Simulation summary

We ran GGA-PBE on substitutional Zr on the In site (Zr(In)) in AlGaIn2O6 [#187] (1/6 substitution) and found that its substitution energy is -3.79 eV. When substitutional Ga on the Hg site (Ga(Hg)) in a sheet of HgSO4 (1/4 substitution) is calculated with SevenNet-l3i5 (machine-learned potential), the substitution energy is -3.04 eV. When Se substituting for Te in InTe [I4/mcm] (1 in 16) is calculated with optB88-vdW (remark: doubtful: it includes the strain energy of another functional's geometry), the substitution energy is -0.25 eV. When Ga substituting for Pb in tetragonal PbTiO3 [P4mm] (1 in 6) is calculated with GGA-PBEsol, the substitution energy is 0.98 eV. When Ca substituting for Lu in LuYO3 [P3m1] (1 in 6) is calculated with SevenNet-l3i5 (machine-learned potential), the substitution energy is 3.57 eV. When substitutional Sb on the S site (Sb(S)) in 1T-TiS2 ((0001)-oriented, in-plane biaxial strain of +1.5%, 1 of 18 sites doped) is calculated with PET-MAD-S 1.6 (machine-learned potential) (remark: doubtful: it includes the strain energy of another functional's geometry), the substitution energy is 2.26 eV. We ran SevenNet-l3i5 (machine-learned potential) on substitutional I on the S site (I(S)) (site 1 of 3) in a sheet of Sn2TaS3Se3 (1/9 substitution) and found that its substitution energy is 0.04 eV. We ran GGA-PBEsol on substitutional In on the Sn site (In(Sn)) in SnPbAg2Se4 [#82] (1/4 substitution) and found that its substitution energy is -0.21 eV. We ran GGA-PBE on substitutional Cd on the Ag site (Cd(Ag)) in Ag2KSbS4 [#121] (1/8 substitution) and found that its substitution energy is -0.17 eV. When substitutional vanadium on the Nb site in NbSi3C4 [#156] (1/4 substitution) is calculated with PET-OMat-S (machine-learned potential), the substitution energy is -0.42 eV. We ran vdW-DF-C09 on substitutional Sn on the Ti site (Sn(Ti)) (site 2 of 2) in Ti3LiS6 [#164] (1/9 substitution) (remark: doubtful: it includes the strain energy of another functional's geometry) and found that its substitution energy is 3.85 eV. When substitutional Ga on the Si site (Ga(Si)) in C11b NbSi2 [#139] (1/18 substitution) is calculated with MACE-MPA-0 (machine-learned potential), the substitution energy is 0.53 eV.